First-principles data

1. F⁺ fragment ion production via e⁻ + SiF2ClI → SiFClI + F⁺ + 2e⁻ in the gas phase: ωB97M-V//ωB97X-D3(BJ) (remark: not checked against measurements) thermochemical threshold Eth(0 K) 24.05 eV
2. CH3Br* → CH3* + Br* on the Si-terminated Mo3Si(110) surface: optB88-vdW//rev-vdW-DF2 (remark: not checked against measurements) ΔE of reaction with adsorbates at infinite separation -1.26 eV